First-principles data

1. Ti-Ni compound TiNi5 (space group Cmmm, #65): DFT-PBEsol cell volume per atom 11 Å³ per atom
2. Ag-Au-In compound AgAuIn4 (space group P-6m2, #187), superlattice with 1/1 periodicity: HSE12s calculated band-gap energy 0.0 eV
3. Ru2PtNiBa2Ge4 (space group P-4m2, #115), superlattice with 1/1 periodicity: DFT-PBEsol cell volume per atom 20 Å³ per atom
4. tantalum niobium boride TaNbB4 (space group P6/mmm, #191), superlattice with 2/2 periodicity: DFT-HSE06 elastic constant C33 490.9 GPa, elastic constant C44 226.9 GPa, isotropic Poisson ratio (VRH) 0.214, polycrystalline longitudinal elastic wave velocity v_l 7.987 km/s, isotropic aggregate V_S 4.819 km/s, Debye temperature from elastic wave velocities 760.1 K
5. Pt-Au-In compound Pt2AuIn (space group I4/mmm, #139): TM (remark: doubtful: it includes the strain energy of another functional's geometry) heat of formation -0.3 eV/atom
6. Fe-Co-Ir compound Fe4CoIr7 (space group Cmmm, #65): DFT-HSE06 (remark: not the ground state) net magnetic moment μ 1.4 μB per atom
7. NiAs-type AlAs (space group P63/mmc): GFN1-xTB (tight binding) (remark: doubtful: it relaxed to a cell whose proportions differ from the given one's by over 8%) compression modulus 85 GPa; vs experimental value: bulk modulus = 73 GPa (NiAs type, high-pressure phase, extrapolated to zero pressure, EDXD)
8. cobalt aluminum gallium germanide Co2AlGaGe2 (space group P21/c, #14), superlattice with 2/2 periodicity: DFT-PBEsol calculated band-gap energy 0.0 eV
9. InCuSeS (space group I212121, #24), superlattice with 1/1 periodicity: DFT-PBEsol cell volume per atom 22 Å³ per atom
10. sodium copper manganese telluride NaCuMnTe2 (space group P3m1, #156): BEEF-vdW net magnetic moment μ 1.0 μB per atom
11. HfGeO4 (space group I41/amd): DFT-PBEsol average electron effective mass 0.45 m0
12. Hf2CoSb (space group P21/m): PET-OMat-S (machine-learned potential) heat of formation -0.5 eV/atom
13. lanthanum cobalt copper silicide LaCoCuSi2 (space group P4/nmm, #129): DFT-PBEsol heat of formation -0.7 eV/atom
14. AlSiP (space group P3m1, #156): HSE12 calculated band-gap energy 1.9 eV
15. barium platinum gallium germanide BaPtGaGe2 (space group I4mm, #107): DFT-r2SCAN heat of formation -0.7 eV/atom
16. La2SeSF2 (space group P4mm, #99), superlattice with 1/1 periodicity: SevenNet-l3i5 (machine-learned potential) compression modulus 91 GPa